Relaxed structures from a DFT study of the reaction Ge-O + NH3 → Ge-NH2 + H-O of one molecule with one Ge-O bond in amorphous GeO2

They can include metastable forms, forms that only their symmetry keeps from distorting, and reference structures, such as a clean host or a free molecule. Many lattices were held, and may come from another functional. Learned potentials proposed many of the starting structures, and made any amorphous part.

A cell of the film with the gas or its products, at a minimum along the reaction's path (36 Ge, 3 H, 1 N and 72 O atoms), relaxed in r2SCAN+rVV10:
112
Lattice="11.9924 -0.0531 -0.4534 -0.0619 13.0124 -0.0189 -0.4539 0.0146 11.75" pbc="T T T"
O 10.212 2.851 -0.324
Ge 7.884 6.151 -0.307
Ge 10.592 12.68 -0.331
O 6.157 6.413 0.022
Ge 1.175 11.425 0.124
O 6.075 2.434 0.377
Ge 11.771 3.241 0.406
O 4.735 12.855 0.534
O 11.793 0.702 0.592
O 11.641 5.013 0.606
O 9.206 12.557 0.721
O 8.759 5.51 1.042
O 4.581 10.055 0.978
Ge 8.44 10.993 0.965
Ge 5.272 11.562 1.568
Ge 10.395 5.672 1.669
O 4.117 4.212 1.829
O 9.62 10.017 1.805
Ge 5.513 3.121 1.879
O 6.972 11.287 1.871
O 1.299 11.652 1.873
O 10.643 7.375 2.014
O 2.539 1.116 2.115
Ge 0.963 0.332 2.298
H 3.653 9.096 2.348
O 0.023 2.732 2.534
O 6.833 4.119 2.466
H 2.14 8.482 2.664
Ge 9.588 8.561 2.778
O 7.891 8.158 2.921
O 5.155 1.808 3.034
N 2.95 8.945 3.082
O 4.467 12.023 3.06
Ge 3.856 0.657 3.22
O 10.455 4.782 3.193
H 2.644 9.867 3.414
Ge 11.192 3.212 3.539
Ge 3.676 4.746 3.455
O 3.024 6.36 3.529
O 5.303 8.092 3.82
O 0.396 0.366 3.953
O 2.578 3.489 4.007
O 9.883 2.151 4.058
Ge 6.716 4.56 4.176
Ge 6.923 7.735 4.343
O 10.303 8.982 4.315
Ge 3.691 7.694 4.528
O 5.02 4.597 4.576
O 7.452 6.074 4.662
O 3.138 0.546 4.837
O 1.585 11.057 4.862
O 7.408 3.19 4.977
Ge 1.506 12.795 5.116
O 0.232 3.185 5.409
Ge 9.03 2.773 5.453
Ge 1.914 3.612 5.617
O 2.445 8.467 5.617
O 7.342 8.755 5.718
Ge 10.961 8.343 5.796
O -0.158 6.891 6.038
O 4.427 6.879 6.012
O 9.922 4.159 6.087
O 2.121 5.277 6.085
Ge 1.68 9.917 6.206
O 1.007 0.272 6.71
O 8.638 1.688 6.778
O 2.628 2.666 6.891
O 0.089 9.596 6.859
O 9.768 8.021 7.02
Ge 1.038 6.184 7.113
Ge 8.055 8.281 7.243
O 5.857 1.471 7.325
O 7.069 4.09 7.481
O 2.509 10.813 7.45
Ge 3.867 7.293 7.61
Ge 7.305 2.357 7.739
Ge 10.582 4.389 7.704
Ge 1.987 1.289 7.759
O 4.543 8.912 7.824
O 5.29 11.641 7.825
O 7.168 6.893 7.867
O 2.124 7.224 8.023
O 0.22 5.057 8.188
Ge 5.072 0.289 8.343
Ge 4.022 10.5 8.274
O 3.336 0.391 8.397
Ge 7.759 5.361 8.469
O 9.51 5.513 8.508
O 7.92 9.47 8.527
O 10.585 2.913 8.64
O 4.592 6.398 8.985
O 1.014 1.772 9.114
O 7.834 2.242 9.411
Ge 9.531 2.179 9.821
O 9.973 0.483 9.911
O 5.656 0.596 9.968
O 3.734 10.787 9.981
O 7.325 5.021 10.125
Ge 7.451 9.055 10.163
O 5.728 8.796 10.289
Ge 4.836 7.279 10.491
Ge 1.536 1.58 10.78
O 3.22 2.057 10.873
O 8.243 7.651 10.893
O 3.306 7.957 11.037
O 7.759 10.517 11.054
O 10.996 11.203 11.053
O 1.392 12.857 11.064
Ge 3.234 9.698 11.248
Ge 4.697 1.221 11.276
O 1.514 9.947 11.49
O 0.712 2.878 11.643

A cell of the film with the gas or its products, at a minimum along the reaction's path (36 Ge, 3 H, 1 N and 72 O atoms), relaxed in r2SCAN+rVV10:
112
Lattice="11.9924 -0.0531 -0.4534 -0.0619 13.0124 -0.0189 -0.4539 0.0146 11.75" pbc="T T T"
O 10.253 2.856 -0.376
Ge 10.656 12.7 -0.349
O 6.158 6.366 -0.208
O 1.256 2.902 -0.022
Ge 1.228 11.445 0.113
O 6.25 2.157 0.388
Ge 11.791 3.287 0.374
O 11.616 5.056 0.531
O 4.724 12.728 0.549
O 11.825 0.719 0.615
O 9.218 12.567 0.633
Ge 8.482 10.988 0.87
O 8.742 5.665 1.007
O 4.583 9.944 1.081
Ge 10.396 5.726 1.613
Ge 5.303 11.459 1.595
O 4.253 3.948 1.707
O 9.701 10.031 1.678
O 7.025 11.225 1.817
Ge 5.676 2.897 1.852
O 1.338 11.656 1.868
O 10.79 7.398 1.988
O 2.619 1.075 2.15
Ge 1.017 0.333 2.297
O 6.964 3.947 2.418
O 0.039 2.81 2.502
Ge 9.775 8.63 2.719
O 8.116 8.119 2.9
H 2.495 8.768 2.938
O 5.245 1.686 3.091
O 10.387 4.799 3.118
O 4.534 11.938 3.108
Ge 3.907 0.567 3.271
Ge 3.774 4.55 3.282
O 3.108 6.167 3.251
O 5.569 7.506 3.428
Ge 11.153 3.249 3.482
H 3.645 9.732 3.64
N 3.061 8.906 3.776
O 0.416 0.46 3.931
O 9.888 2.116 3.971
O 2.668 3.392 3.99
Ge 6.81 4.445 4.109
Ge 3.992 7.378 4.187
Ge 7.12 7.529 4.206
O 10.449 9.166 4.241
O 5.104 4.657 4.444
O 7.665 5.897 4.606
O 3.166 0.488 4.882
O 7.373 3.043 4.961
H 2.348 8.946 5.058
O 1.304 11.238 5.24
Ge 1.444 12.97 5.197
O 0.233 3.245 5.32
Ge 9.022 2.655 5.392
Ge 1.893 3.743 5.516
O 11.712 6.974 5.572
O 7.069 8.609 5.602
O 1.983 5.464 5.788
Ge 10.831 8.466 5.8
O 4.298 7.039 5.897
O 9.89 4.072 5.976
O 2.048 8.757 6.05
O 0.953 0.626 6.727
O 8.666 1.588 6.741
O 9.498 7.905 6.747
O 11.65 9.722 6.713
Ge 1.28 10.201 6.655
O 2.612 2.953 6.898
Ge 0.945 6.234 6.979
Ge 7.846 8.25 7.137
O 5.879 1.47 7.281
O 7.159 4.038 7.443
Ge 3.671 7.452 7.49
Ge 10.572 4.363 7.569
Ge 7.354 2.302 7.709
O 5.029 11.687 7.698
Ge 1.984 1.578 7.781
O 4.324 9.055 7.783
O 7.091 6.845 7.874
O 0.229 4.961 7.959
O 2.018 7.114 8.041
O 2.139 10.936 7.984
Ge 5.014 0.333 8.274
O 9.563 5.57 8.327
O 3.305 0.617 8.374
Ge 7.824 5.346 8.401
O 7.798 9.49 8.377
Ge 3.823 10.601 8.387
O 10.544 2.928 8.561
O 4.515 6.511 8.78
O 1.075 1.995 9.196
O 7.855 2.141 9.384
Ge 9.56 2.168 9.78
O 5.637 0.469 9.908
O 10.084 0.498 9.882
Ge 7.423 9.082 10.049
O 7.519 4.964 10.079
O 3.863 10.82 10.124
O 5.71 8.814 10.204
Ge 4.81 7.295 10.321
O 8.245 7.675 10.733
Ge 1.608 1.632 10.829
O 3.313 2.023 10.964
O 3.306 7.956 10.957
O 7.777 10.524 10.955
O 11.05 11.219 11.042
O 1.395 12.902 11.044
Ge 4.739 1.064 11.271
Ge 7.454 6.194 11.324
Ge 3.275 9.671 11.318
O 1.55 9.965 11.47

A cell of the film after the reaction (36 Ge, 3 H, 1 N and 72 O atoms), relaxed in r2SCAN+rVV10:
112
Lattice="11.9924 -0.0531 -0.4534 -0.0619 13.0124 -0.0189 -0.4539 0.0146 11.75" pbc="T T T"
O 10.246 2.856 -0.376
Ge 10.646 12.695 -0.351
O 6.17 6.362 -0.191
O 1.246 2.89 -0.028
Ge 1.217 11.437 0.11
O 6.237 2.186 0.382
Ge 11.787 3.277 0.374
O 11.626 5.047 0.53
O 4.728 12.741 0.548
O 11.815 0.712 0.613
O 9.205 12.566 0.629
Ge 8.474 10.986 0.869
O 8.756 5.651 1
O 4.564 9.956 1.086
Ge 10.408 5.724 1.61
Ge 5.294 11.467 1.595
O 4.244 3.981 1.707
O 9.7 10.038 1.679
Ge 5.661 2.923 1.847
O 7.016 11.216 1.813
O 1.331 11.654 1.864
O 10.795 7.401 1.967
O 2.609 1.077 2.145
Ge 1.009 0.33 2.294
O 6.954 3.965 2.415
O 0.035 2.8 2.502
Ge 9.783 8.629 2.709
O 8.125 8.114 2.893
H 2.61 8.841 2.918
O 5.231 1.707 3.082
O 10.401 4.805 3.119
O 4.535 11.956 3.11
Ge 3.9 0.582 3.267
Ge 3.771 4.58 3.285
O 3.11 6.199 3.268
O 5.583 7.49 3.433
Ge 11.155 3.248 3.482
H 3.702 9.771 3.743
N 3.11 8.941 3.801
O 0.409 0.454 3.93
O 9.883 2.122 3.965
O 2.666 3.412 3.979
Ge 6.807 4.452 4.109
Ge 4.011 7.395 4.208
Ge 7.136 7.528 4.205
O 10.46 9.153 4.234
O 5.102 4.666 4.449
O 7.677 5.896 4.611
O 3.158 0.503 4.878
O 7.369 3.044 4.952
H 2.327 8.941 5.051
O 1.317 11.238 5.236
Ge 1.441 12.97 5.194
O 0.237 3.241 5.319
Ge 9.016 2.655 5.389
Ge 1.897 3.741 5.513
O 11.705 6.954 5.58
O 7.075 8.613 5.598
O 1.994 5.46 5.797
Ge 10.836 8.456 5.795
O 4.309 7.036 5.915
O 9.891 4.068 5.974
O 2.004 8.739 6.03
Ge 1.271 10.196 6.647
O 0.947 0.618 6.726
O 8.659 1.585 6.735
O 9.499 7.899 6.739
O 11.639 9.723 6.706
O 2.615 2.941 6.889
Ge 0.95 6.228 6.982
Ge 7.851 8.251 7.134
O 5.873 1.464 7.279
O 7.16 4.033 7.439
Ge 3.682 7.435 7.511
Ge 10.575 4.358 7.566
Ge 7.35 2.295 7.707
O 5.021 11.682 7.705
Ge 1.98 1.572 7.777
O 4.311 9.049 7.78
O 7.093 6.842 7.864
O 0.234 4.95 7.958
O 2.021 7.11 8.045
O 2.13 10.922 7.981
Ge 5.008 0.331 8.277
O 9.566 5.566 8.324
O 3.298 0.609 8.376
Ge 7.826 5.343 8.393
O 7.803 9.486 8.378
Ge 3.814 10.594 8.389
O 10.537 2.922 8.559
O 4.522 6.499 8.801
O 1.069 1.991 9.19
O 7.85 2.134 9.382
Ge 9.554 2.166 9.781
O 5.631 0.477 9.91
O 10.078 0.496 9.881
Ge 7.427 9.074 10.049
O 7.513 4.963 10.071
O 3.855 10.81 10.126
O 5.714 8.805 10.201
Ge 4.817 7.287 10.341
O 8.251 7.668 10.73
Ge 1.599 1.622 10.823
O 3.301 2.024 10.96
O 3.311 7.948 10.973
O 7.779 10.517 10.954
O 11.039 11.212 11.042
O 1.388 12.892 11.037
Ge 4.736 1.08 11.271
Ge 7.463 6.184 11.323
Ge 3.264 9.667 11.323
O 1.538 9.955 11.468

A cell of the film after the gas was taken out (36 Ge and 72 O atoms), relaxed in r2SCAN+rVV10:
108
Lattice="11.9924 -0.0531 -0.4534 -0.0619 13.0124 -0.0189 -0.4539 0.0146 11.75" pbc="T T T"
O 10.207 2.889 -0.346
Ge 7.89 6.155 -0.267
Ge 10.562 12.698 -0.322
Ge 1.135 11.443 0.127
O 6.186 6.441 0.165
O 6.086 2.405 0.361
Ge 11.77 3.25 0.389
O 4.702 12.848 0.547
O 11.755 0.744 0.583
O 11.659 5.023 0.6
O 9.166 12.582 0.72
O 8.788 5.465 1.039
O 4.52 10.067 1.02
Ge 8.408 11.016 0.968
Ge 5.226 11.555 1.603
Ge 10.418 5.68 1.667
Ge 5.523 3.118 1.844
O 4.131 4.228 1.761
O 9.602 10.051 1.809
O 6.938 11.287 1.871
O 1.266 11.704 1.862
O 10.609 7.391 1.991
O 2.527 1.149 2.1
Ge 0.94 0.379 2.287
O 6.85 4.111 2.425
O 0.03 2.752 2.522
Ge 9.568 8.583 2.754
O 7.852 8.209 2.894
O 5.122 1.872 3.046
O 4.493 12.087 3.103
Ge 3.836 0.694 3.219
O 10.485 4.801 3.198
Ge 3.686 4.749 3.38
Ge 11.202 3.22 3.533
O 3.067 6.382 3.553
O 0.375 0.432 3.943
O 2.6 3.509 3.98
O 5.276 8.034 3.959
O 9.883 2.174 4.058
Ge 6.746 4.581 4.123
Ge 6.961 7.75 4.344
O 10.239 8.958 4.321
O 5.045 4.713 4.5
O 7.501 6.085 4.615
O 3.101 0.614 4.829
Ge 3.839 7.406 4.772
O 1.537 11.115 4.787
O 7.405 3.221 4.965
Ge 1.479 12.83 5.1
O 2.597 8.564 5.201
O 0.251 3.191 5.397
Ge 9.024 2.789 5.452
Ge 1.936 3.606 5.593
Ge 10.999 8.323 5.749
O 7.392 8.743 5.731
O -0.172 6.837 5.998
Ge 1.8 9.896 6.012
O 9.921 4.169 6.099
O 2.115 5.273 6.081
O 4.448 6.671 6.263
O 0.998 0.303 6.704
O 0.246 9.494 6.721
O 8.616 1.701 6.767
O 2.659 2.678 6.875
O 9.841 8.062 7.033
Ge 1.015 6.165 7.101
O 5.856 1.431 7.332
Ge 8.114 8.263 7.255
O 2.617 10.754 7.293
O 7.028 4.086 7.491
Ge 2.009 1.297 7.742
Ge 7.282 2.352 7.738
Ge 10.572 4.379 7.722
O 7.195 6.877 7.842
Ge 3.87 7.234 7.812
O 4.56 8.849 7.842
O 2.094 7.285 7.937
O 5.314 11.588 7.879
O 0.204 5.076 8.213
Ge 4.029 10.447 8.279
Ge 5.074 0.245 8.351
O 3.337 0.357 8.366
Ge 7.731 5.344 8.491
O 10.59 2.883 8.621
O 9.485 5.463 8.564
O 7.945 9.435 8.551
O 1.05 1.814 9.094
O 4.541 6.348 9.182
O 7.824 2.276 9.409
Ge 9.521 2.185 9.814
O 9.931 0.486 9.912
O 5.651 0.567 9.975
O 3.668 10.72 9.97
O 7.233 5.067 10.139
Ge 7.456 9.043 10.187
O 5.733 8.767 10.316
Ge 4.829 7.288 10.656
Ge 1.533 1.587 10.767
O 3.222 2.048 10.867
O 8.253 7.65 10.933
O 1.341 12.868 11.033
O 3.278 7.959 11.112
O 7.745 10.519 11.058
O 10.954 11.22 11.062
Ge 4.685 1.194 11.278
Ge 3.169 9.703 11.311
O 1.446 9.963 11.457
O 0.711 2.89 11.626

A cell of the film with the gas or its products, at a minimum along the reaction's path (36 Ge, 3 H, 1 N and 72 O atoms), relaxed in r2SCAN+rVV10:
112
Lattice="11.8712 0.3366 -0.1429 0.3368 11.5012 -0.1644 -0.1429 -0.1642 11.8324" pbc="T T T"
O 8.323 4.183 -0.107
Ge 5.894 9.553 -0.094
O 2.389 9.708 -0.078
O 5.636 3.546 0.006
N 2.983 4.619 0.208
O 3.105 1.877 0.34
Ge 3.194 8.202 0.253
O 10.477 2.516 0.544
Ge 8.93 5.683 0.638
H 2.07 4.577 0.673
O 4.843 8.453 0.784
O 7.358 9.753 0.801
O 7.768 1.742 0.937
H 3.738 4.618 0.9
Ge 11.922 11.209 0.988
O 1.053 3.352 1.337
Ge 6.501 2.875 1.366
O 7.649 6.542 1.468
O 10.27 11.486 1.476
O 10.328 5.182 1.625
O 2.475 7.305 1.564
Ge 2.001 1.858 1.673
Ge 11.241 3.684 1.653
O 0.863 0.54 1.86
O 4.807 5.764 2.084
O 0.264 9.379 2.061
Ge 8.689 1.01 2.247
O 5.362 1.92 2.287
O 9.339 8.757 2.391
O 7.09 4.078 2.515
Ge 7.895 9.741 2.47
Ge 6.517 5.716 2.569
Ge 3.506 6.706 2.855
Ge 10.941 9.054 3.033
O 8.057 11.395 3.009
O 2.781 1.8 3.26
O 11.632 3.194 3.298
O 11.489 7.408 3.329
O 9.068 2.258 3.395
Ge 4.415 2.234 3.713
O 2.272 5.78 3.729
O 4.257 8.03 3.705
O 6.766 9.269 3.699
O 4.411 3.932 4.23
O 6.662 6.45 4.152
Ge 10.398 2.743 4.42
Ge 5.858 8.005 4.429
Ge 0.983 6.72 4.488
O 10.727 10.012 4.512
O 1.73 8.285 4.845
O 5.121 1.387 5.102
O 9.884 4.218 5.22
O 10.959 1.56 5.579
O 7.185 3.391 5.584
Ge 3.906 4.387 5.86
O 0.272 6.007 5.927
O 4.06 6.129 5.871
O 2.231 4.011 6.129
O 5.657 8.371 6.128
Ge 10.54 9.726 6.238
Ge 5.984 2.329 6.33
O 2.46 10.669 6.342
Ge 8.607 4.008 6.394
Ge 1.841 9.042 6.411
O 9.509 8.304 6.48
O 4.845 3.483 7.032
Ge 4.474 7.398 7.006
O 9.908 11.199 7.005
Ge 1.077 4.935 7.057
O 8.304 5.591 7.067
O 0.233 9.063 7.111
Ge 10.247 1.337 7.183
O 6.703 1.238 7.498
O 9.066 2.646 7.464
O 3.014 8.251 7.487
Ge 9.153 7.031 7.639
O 2.177 1.585 7.688
O 0.077 3.677 7.735
Ge 2.922 11.417 7.869
O 1.891 5.908 8.275
O 5.261 6.649 8.35
O 4.537 10.914 8.352
O 11.416 1.468 8.476
O 10.604 6.506 8.499
Ge 0.854 2.322 8.594
O 8.021 7.675 8.793
Ge 7.258 1.713 9.121
O 6.838 3.426 9.231
O 1.921 10.977 9.267
Ge 6.487 7.197 9.473
O 0.712 8.347 9.614
Ge 1.484 6.777 9.73
O 4.017 1.726 9.834
O 4.033 4.248 9.833
Ge 4.768 0.185 10.022
O 8.84 1.654 9.951
O 6.502 0.451 10.07
O 1.444 2.931 10.109
O 10.435 4.035 10.065
Ge 10.663 5.776 10.111
O 6.006 8.723 10.147
Ge 5.706 4.262 10.285
Ge 1.195 9.858 10.363
O 6.457 5.842 10.596
O 2.989 7.014 10.635
Ge 3.098 2.932 10.8
O 0.435 5.79 10.758
Ge 9.393 2.939 10.989
O 11.71 10.918 11.064
O 9.477 6.518 11.193
O 4.835 10.831 11.37
H 2.949 5.312 11.492

A cell of the film with the gas or its products, at a minimum along the reaction's path (36 Ge, 3 H, 1 N and 72 O atoms), relaxed in r2SCAN+rVV10:
112
Lattice="11.8712 0.3366 -0.1429 0.3368 11.5012 -0.1644 -0.1429 -0.1642 11.8324" pbc="T T T"
O 5.731 3.75 -0.079
O 8.369 4.197 -0.066
Ge 5.948 9.618 -0.086
O 2.458 9.66 0.041
H 2.163 4.744 0.096
Ge 3.286 8.136 0.246
H 3.764 4.439 0.465
O 2.625 1.261 0.555
O 10.527 2.568 0.574
Ge 8.955 5.73 0.619
O 4.939 8.436 0.747
O 7.384 9.886 0.845
O 7.63 1.759 0.973
Ge 11.772 11.201 1.07
Ge 6.441 2.994 1.321
O 10.059 11.463 1.274
O 1.135 3.251 1.448
O 7.662 6.548 1.468
O 2.494 7.159 1.458
O 10.405 5.262 1.561
Ge 11.291 3.755 1.673
O 11.945 9.629 1.859
Ge 1.776 1.665 2.028
O 5.073 2.182 2.085
O 4.795 5.688 2.061
Ge 8.627 1.044 2.229
O 0.478 0.521 2.331
Ge 7.827 9.824 2.541
O 7.057 4.095 2.558
Ge 6.502 5.747 2.559
O 9.197 8.736 2.619
Ge 3.447 6.572 2.809
Ge 10.867 8.988 3.089
O 8.084 11.461 3.118
O 9.135 2.35 3.258
O 11.637 3.399 3.372
O 11.454 7.365 3.402
O 2.764 1.648 3.478
O 4.123 7.956 3.629
O 6.504 9.413 3.586
Ge 4.402 2.262 3.696
O 2.207 5.731 3.749
O 6.623 6.57 4.101
O 4.338 3.927 4.287
Ge 5.716 8.076 4.342
Ge 10.37 2.818 4.397
O 10.844 10.02 4.525
Ge 0.955 6.677 4.558
O 5.32 1.383 4.934
O 1.713 8.229 4.948
O 9.857 4.242 5.276
O 10.865 1.548 5.492
O 7.176 3.47 5.639
Ge 3.89 4.335 5.949
O 0.247 5.956 5.997
O 4.098 6.07 5.983
O 5.496 8.48 6.025
O 2.209 3.991 6.211
Ge 10.58 9.704 6.232
Ge 6.034 2.282 6.284
O 9.621 8.227 6.38
O 2.497 10.638 6.403
Ge 8.603 4.035 6.473
Ge 1.853 9.013 6.497
O 9.807 11.146 6.916
O 4.788 3.283 7.024
Ge 4.507 7.417 7.028
Ge 10.165 1.268 7.087
Ge 1.059 4.906 7.146
O 8.364 5.606 7.189
O 0.243 9.114 7.198
O 6.768 1.233 7.485
O 9.058 2.616 7.484
Ge 9.269 7.055 7.639
O 3.031 8.221 7.569
O 2.155 1.594 7.798
O 0.062 3.645 7.839
Ge 2.924 11.42 7.919
O 11.37 1.285 8.338
O 1.877 5.887 8.344
O 5.534 6.826 8.27
O 4.597 11.131 8.367
O 10.711 6.528 8.514
Ge 0.724 2.2 8.625
O 8.214 7.857 8.764
Ge 7.342 1.82 9.074
O 6.983 3.545 9.138
O 2.014 10.924 9.35
O 4.38 4.688 9.479
Ge 6.689 7.358 9.455
Ge 1.525 6.787 9.799
O 0.716 8.356 9.75
O 8.878 1.674 9.989
O 10.398 4.089 10.039
Ge 4.755 0.341 10.083
O 6.448 0.739 10.124
O 3.847 1.83 10.144
Ge 10.706 5.814 10.137
Ge 5.917 4.435 10.227
H 3.694 4.629 10.211
O 6.173 8.859 10.151
O 1.04 2.485 10.308
O 6.766 5.975 10.539
Ge 1.275 9.853 10.494
O 3.086 7.078 10.559
O 0.484 5.763 10.808
Ge 9.441 2.967 11.012
Ge 2.565 2.404 11.195
O 9.518 6.584 11.195
O 11.846 11.044 11.162
O 4.87 10.882 11.372
N 2.884 4.148 11.603

A cell of the film after the reaction (36 Ge, 3 H, 1 N and 72 O atoms), relaxed in r2SCAN+rVV10:
112
Lattice="11.8712 0.3366 -0.1429 0.3368 11.5012 -0.1644 -0.1429 -0.1642 11.8324" pbc="T T T"
O 5.732 3.744 -0.085
O 8.365 4.192 -0.065
Ge 5.948 9.615 -0.088
O 2.463 9.663 0.041
H 2.162 4.743 0.095
Ge 3.286 8.137 0.25
H 3.763 4.441 0.465
O 2.62 1.266 0.56
O 10.522 2.568 0.572
Ge 8.947 5.728 0.62
O 4.94 8.437 0.75
O 7.393 9.872 0.833
O 7.62 1.744 0.977
Ge 11.777 11.21 1.073
Ge 6.438 2.987 1.316
O 10.062 11.462 1.274
O 1.129 3.264 1.444
O 7.657 6.541 1.479
O 2.498 7.159 1.464
O 10.396 5.263 1.564
Ge 11.284 3.758 1.67
O 11.965 9.641 1.862
Ge 1.771 1.681 2.031
O 5.057 2.195 2.079
O 4.797 5.684 2.056
Ge 8.621 1.032 2.231
O 0.474 0.536 2.334
Ge 7.844 9.8 2.526
O 7.059 4.082 2.557
Ge 6.5 5.731 2.568
O 9.223 8.724 2.588
Ge 3.453 6.568 2.811
Ge 10.884 8.987 3.083
O 8.084 11.436 3.113
O 9.126 2.335 3.266
O 11.629 3.398 3.367
O 11.471 7.365 3.396
O 2.754 1.676 3.484
O 4.134 7.947 3.635
O 6.537 9.364 3.577
Ge 4.396 2.28 3.692
O 2.214 5.727 3.754
O 6.617 6.535 4.12
O 4.342 3.944 4.287
Ge 10.367 2.813 4.395
Ge 5.728 8.053 4.351
O 10.84 10.016 4.521
Ge 0.964 6.677 4.562
O 5.315 1.397 4.925
O 1.722 8.228 4.954
O 9.854 4.24 5.271
O 10.87 1.549 5.492
O 7.171 3.479 5.639
Ge 3.888 4.344 5.949
O 0.247 5.958 5.997
O 4.087 6.08 5.989
O 5.505 8.476 6.028
O 2.208 3.996 6.212
Ge 10.579 9.704 6.229
Ge 6.029 2.29 6.279
O 9.617 8.229 6.381
O 2.489 10.645 6.405
Ge 8.601 4.037 6.469
Ge 1.853 9.017 6.501
O 9.807 11.147 6.911
O 4.784 3.288 7.022
Ge 4.507 7.424 7.034
Ge 10.167 1.269 7.084
Ge 1.059 4.911 7.149
O 8.366 5.607 7.19
O 0.241 9.112 7.197
O 6.762 1.236 7.477
O 9.054 2.614 7.477
Ge 9.268 7.057 7.641
O 3.036 8.236 7.577
O 2.155 1.599 7.799
O 0.062 3.65 7.844
Ge 2.922 11.424 7.92
O 11.369 1.29 8.338
O 1.875 5.897 8.345
O 5.536 6.82 8.269
O 4.595 11.13 8.367
O 10.71 6.532 8.517
Ge 0.724 2.204 8.627
O 8.213 7.858 8.767
Ge 7.341 1.821 9.065
O 6.982 3.546 9.132
O 2.012 10.929 9.351
O 4.38 4.69 9.481
Ge 6.688 7.357 9.456
Ge 1.52 6.79 9.805
O 0.715 8.36 9.755
O 8.875 1.675 9.984
O 10.394 4.09 10.039
Ge 4.756 0.339 10.082
O 6.449 0.739 10.116
O 3.846 1.828 10.144
Ge 10.7 5.815 10.138
O 6.159 8.857 10.145
Ge 5.919 4.434 10.224
H 3.696 4.631 10.214
O 1.04 2.485 10.311
O 6.767 5.975 10.541
Ge 1.277 9.857 10.497
O 3.081 7.076 10.565
O 0.477 5.766 10.813
Ge 9.438 2.966 11.01
Ge 2.568 2.405 11.196
O 9.512 6.582 11.198
O 11.852 11.052 11.165
O 4.878 10.886 11.376
N 2.884 4.149 11.603

A cell of the film after the gas was taken out (36 Ge and 72 O atoms), relaxed in r2SCAN+rVV10:
108
Lattice="11.8712 0.3366 -0.1429 0.3368 11.5012 -0.1644 -0.1429 -0.1642 11.8324" pbc="T T T"
O 8.349 4.309 -0.094
Ge 5.877 9.525 -0.126
O 2.418 9.612 -0.067
O 5.673 3.46 0.175
Ge 3.243 8.095 0.21
O 3.239 2.037 0.473
O 10.566 2.64 0.468
Ge 9.002 5.768 0.69
O 7.373 9.731 0.719
O 4.869 8.42 0.783
O 7.844 1.773 0.998
Ge 12.005 11.222 0.968
O 1.192 3.502 1.305
O 10.354 11.558 1.404
Ge 6.559 2.842 1.52
O 7.685 6.578 1.519
O 2.482 7.152 1.457
Ge 11.358 3.79 1.571
O 0.97 0.588 1.71
Ge 2.025 1.979 1.733
O 10.382 5.241 1.683
O 4.843 5.68 2.016
O 0.329 9.439 2.12
Ge 8.741 0.959 2.275
O 9.396 8.743 2.293
Ge 7.907 9.661 2.39
O 5.487 1.839 2.468
O 7.18 4.094 2.588
Ge 6.528 5.706 2.57
Ge 3.503 6.573 2.76
Ge 10.967 9.056 3.013
O 8.111 11.296 2.965
O 11.672 3.127 3.177
O 2.803 1.818 3.303
O 11.512 7.414 3.324
O 9.069 2.135 3.51
O 4.197 7.948 3.6
O 6.728 9.197 3.575
O 2.255 5.734 3.705
Ge 4.431 2.242 3.791
O 4.435 3.962 4.234
O 6.601 6.433 4.164
Ge 10.465 2.743 4.354
Ge 5.777 7.989 4.356
Ge 1.007 6.711 4.479
O 10.674 9.987 4.493
O 1.723 8.283 4.86
O 9.918 4.239 5.095
O 5.045 1.451 5.25
O 11.064 1.618 5.559
O 7.16 3.439 5.564
Ge 3.871 4.435 5.837
O 0.296 5.998 5.927
O 3.921 6.179 5.85
O 5.556 8.413 6.045
O 2.214 3.96 6.083
Ge 10.473 9.731 6.222
Ge 8.642 4.039 6.277
O 2.374 10.674 6.343
Ge 5.962 2.445 6.399
Ge 1.774 9.036 6.426
O 9.394 8.364 6.54
O 9.846 11.242 6.906
Ge 1.101 4.909 7.04
O 8.345 5.615 6.959
Ge 4.416 7.431 6.97
O 12.03 9.395 6.965
Ge 10.226 1.357 7.099
O 4.832 3.633 7.068
O 9.107 2.708 7.369
O 2.973 8.284 7.506
O 6.684 1.382 7.582
O 2.174 1.576 7.731
Ge 9.12 7.03 7.654
O 0.097 3.683 7.776
Ge 2.903 11.389 7.858
O 1.977 5.839 8.247
O 5.244 6.628 8.264
O 4.544 10.879 8.271
O 11.363 1.417 8.433
O 10.606 6.579 8.492
Ge 0.791 2.266 8.585
O 7.993 7.483 8.907
Ge 7.138 1.823 9.236
O 1.974 10.956 9.306
O 6.547 3.482 9.372
Ge 6.381 7.151 9.481
O 0.798 8.284 9.568
Ge 1.596 6.713 9.715
O 4.061 1.661 9.776
Ge 4.798 0.088 9.952
O 8.758 1.82 9.95
O 10.404 4.129 9.996
O 6.512 0.414 10.073
Ge 10.699 5.858 10.105
O 5.953 8.727 10.087
O 1.348 2.695 10.193
O 3.754 4.256 10.384
Ge 1.25 9.779 10.363
O 3.122 7.029 10.528
Ge 5.523 4.284 10.561
Ge 3.02 2.678 10.748
O 0.503 5.752 10.713
O 6.194 5.905 10.716
Ge 9.397 3.065 10.983
O 11.759 10.838 11.056
O 9.578 6.601 11.258
O 4.806 10.802 11.322
